Computed values

r²SCAN run on Y2Sc4WN8 [#8] finished: E_f = -1.71 eV atom⁻¹
r2SCAN+rVV10 run on VAs (vanadium arsenide) [#109] finished: E_f = -0.56 eV atom⁻¹
r²SCAN run on BaSiBO4F [#14] finished: E_f = -3.15 eV atom⁻¹
SCAN run on spinel MgV2O4 finished: E_f = -2.82 eV atom⁻¹
r²SCAN run on SrCe2O4 [R-3m] finished: E_f = -3.43 eV atom⁻¹
r2SCAN+rVV10 run on SbPS3 [P21/c] finished: E_f = -0.23 eV atom⁻¹
r²SCAN run on Heusler Ru2TiGa [#225] finished: E_f = -0.68 eV atom⁻¹
r²SCAN run on Li11Ti24N36 [#65] finished: E_f = -1.59 eV atom⁻¹
GGA-PBEsol run on La11AgAl6B60 [#123] finished: E_f = -0.52 eV atom⁻¹
r²SCAN run on LaMgAlSiN4 [#144] finished: E_f = -1.41 eV atom⁻¹
r2SCAN+rVV10 run on CdZn3As2Cl2 [Pmc21] finished: E_f = -0.64 eV atom⁻¹
GGA-PBEsol run on Ta2ZnC [#164] finished: E_f = -0.46 eV atom⁻¹
r²SCAN run on Li2TaGa [F-43m] finished: E_f = 0.24 eV atom⁻¹
r2SCAN+rVV10 run on BaCa2Ru2O7 [#136] finished: E_f = -2.27 eV atom⁻¹
HSE06 run on Cs3NbSe4 [#62] finished: E_f = -1.31 eV atom⁻¹
HSEsol run on Zn4SnP2S3 [#119] finished: E_f = -0.67 eV atom⁻¹